1. the reaction Ru(cyclo[C(CH(CH3)2)CHCHC(CH2)CHCH])(chd)* → Ru(chd)* + cyclo[C(CH(CH3)2)CHCHC(CH2)CHCH]* on Ru(0001), chd: 1,3-cyclohexadiene: harmonic transition-state theory on rev-vdW-DF2 (remark: this method missed its lab check on barriers) log10 of the rate constant of the forward reaction in s⁻¹ at 200 °C 4.6, log10 of the rate constant of the forward reaction in s⁻¹ at 300 °C 6.0, log10 of the rate constant of the forward reaction in s⁻¹ at 400 °C 7.0, log10 of the reverse rate constant in s⁻¹ at 300 °C, per site at unit coverages 2.6
2. Co_1 on Al(111): GGA-PBEsol (remark: the same calculation in r2SCAN+rVV10 missed its lab check on metal adatoms; functionals disagree on its spin) atomic adsorption energy with respect to the isolated atom (negative means binding) -4.297 eV
3. gas-phase ion-pair formation e⁻ + ZrCp(NMe2) → ZrCp⁺ + NMe2⁻ + e⁻: PBE0-D3(BJ)//ωB97X-D3(BJ) (remark: not checked against measurements) 0 K thermochemical limit for the reaction 8.72 eV
4. the reaction N2H4* → 2 NH2* on Mo(110): optB88-vdW//rev-vdW-DF2 (remark: the same calculation in rev-vdW-DF2 missed its lab check) activation barrier relative to the adsorbed reactant 0.24 eV, TS energy vs. gas-phase reactant -1.47 eV
5. GeFCl⁻ + Cl dissociation channel of electron attachment to an isolated GeFCl2 molecule: B2GP-PLYP-D3(BJ)//ωB97X-D3(BJ) (remark: not checked against measurements) 0 K thermochemical limit for the reaction 0.68 eV
6. amorphous InGaZnO4 of low density (5.53 g/cm³), O atom (bonded to 2 In and 2 Zn; 2.96 Å from the defect) at interstitial H (charge -1; as a hydroxyl; nearest metals Ga at 2.6 Å, Ga at 2.7 Å, Zn at 2.8 Å, In at 2.9 Å and In at 3.0 Å): r²SCAN (remark: such values missed their lab check; a learned potential made the glass; metals trap two of the electrons, and in HSE06 such forms are almost never as stable as charge +1; includes a lasting rearrangement of the glass) C_Q(¹⁷O) 2.35 MHz, η (EFG) 0.75
7. alpha-quartz SiO2 [P3221], Hf on Si's site next to a vacancy of O, net spin 1 μB at charge +1 and 0 μB at charge 0: DD-r2SCAN (remark: one charge is never the lowest (negative U); such values missed their lab check) vertical photoluminescence energy for electron capture at charge +1 4.61 eV, vertical defect-to-conduction-band transition energy, initial charge 0 7.85 eV, vertical luminescence energy for valence-band hole capture, initial defect charge 0 2.73 eV, vertical optical ionization energy, hole to the valence band, initial charge state +1 5.97 eV
8. Ru(0001)/a-TaN/Ru(0001) sandwich with a roughly 20 Å melt-quenched TaN layer between hcp Ru electrodes, best of 3 small samples by total energy, bottom/middle/top order, close-packed rows ∥ close-packed rows: PBEsol + Landauer transport (remark: the same calculation in r2SCAN missed its lab check on sharp joins of pure metals; a learned potential made the glass) areal resistance 6.38 fΩ m², R̄ 91.5 %, area-normalized Landauer conductance 0.1433 ×10¹⁵ S/m²
9. Ta2Si [I4/mcm], stoichiometric crystal: RPBE + transition-state theory with r2SCAN vibrations (remark: the same calculation in r2SCAN missed its lab check on diffusion in compounds; a lower path may exist) local Arrhenius slope −k_B ∂ln D/∂(1/T) at 300 °C for net-transport, non-tracer D of whole formula units within the basal plane 6.09 eV, log10 D of whole formula units (D in cm²/s, net transport, not tracer) at 100 °C, perpendicular to the c axis -80.9, log10 D of whole formula units (D in cm²/s, net transport, not tracer) at 300 °C, perpendicular to the c axis -52.2, log10 D of whole formula units (D in cm²/s, net transport, not tracer) at 400 °C, perpendicular to the c axis -44.2
10. bare Cu(111), etch step SF6(g) → F (on 2 Cu) + F (on 3 Cu) + SF4 (on 1 Cu), where the SF4 is held only through its F, with no bond from its S to the surface (SF6 breaking its S-F bond), 0.88 nm² cell: transition-state theory on r2SCAN+rVV10 (remark: not checked against measurements; a structure isn't fully relaxed) log10 of the gas-surface reaction rate per open site in s⁻¹ at 1 Torr and 25 °C, gas phase as the initial state 0.8, log10 of the gas-surface reaction rate per open site in s⁻¹ at 1 Torr and 250 °C, gas phase as the initial state 2.3, log10 of the gas-surface reaction rate per open site in s⁻¹ at 1 Torr and 600 °C, gas phase as the initial state 3.4, log10 of the rate constant (s⁻¹) from the adsorbed state at 25 °C 7.1, log10 of the rate constant (s⁻¹) from the adsorbed state at 250 °C 10.1, log10 of the rate constant (s⁻¹) from the adsorbed state at 600 °C 11.8
11. wurtzite Zn0.67Mg0.33O with Ge on 2.08% of the cation sites and compensating vacancies on 2.08% of the cation sites, stress-free, one quasi-random Zn30Mg16GeO48 cell, single domain: r2SCAN+rVV10 clamped-ion contribution to the piezoelectric constant e33 -0.46 C/m², e33 (internal-strain contribution) 1.86 C/m², C33 (clamped-ion) 287 GPa
12. TiC(100) (clean surface), reaction MoF6 → MoF4* + F* + F* (in which further bonds part too), A = 1.21 nm² per cell: rev-vdW-DF2//r2SCAN+rVV10 (remark: r2SCAN+rVV10 missed its lab check on barriers; a lower path may exist; other bonds change too; the saddle covers only part of the step; the saddle may be that of another motion) energy of the transition state with respect to the separated reactants -2.93 eV, maximum activation energy from any minimum along the reaction path 0.01 eV
13. Si(111):H with one H per top Si, etch step H2O2(g) → OH (on its neighbour Si) + OH (on the site's own Si), with the surface's Si-Si (the named bond) parted, which frees SiF3(OH) (the first reaction of H2O2 near the Si-Si back bond of (*Si)SiF3; once the site has reacted with 2 HF), surface area of 1.15 nm² per cell: HSE06-D3(BJ)//r2SCAN+rVV10 (remark: r2SCAN+rVV10 missed its lab check on barriers; another bond may react more easily) E(TS) − E(adsorbed state) 1.13 eV, E_TS − E_separated reactants 0.89 eV, E_a,rev 6.37 eV, largest cumulative energy rise between any state and a later one on the reaction pathway 1.13 eV
14. wurtzite GaN [P63mc], Ge on N's site, charge 0, spin 1/2, about C1 symmetry, nucleus: Ga with 3 N at 1.93 to 1.96 Å and 1 Ge at 2.26 Å, 2.26 Å from the atom with the most spin: DD-PBE0 on HSE06 geometries ⁶⁹Ga quadrupole coupling constant 9.96 MHz, atomic spin population (Voronoi partitioning) 0.038 electrons
15. gas-phase dissociation SiCl3(NHMe) → SiCl2(NHMe) + Cl: CCSD(T)//ωB97X-D3(BJ) (remark: not checked against measurements) bond cleavage energy at 0 K 4.77 eV
16. hafnon (HfSiO4), H_i-H_i, charge -1, spin 1/2, about C2 symmetry, nucleus: O with 1 Si at 1.64 Å and 2 Hf at 2.12 to 2.31 Å, 1.98 Å from the atom with the most spin, mean of 2 alike: r2SCAN on HSE06 geometries (remark: this charge is never the stable one) atomic spin population (Voronoi partitioning) 0.049 electrons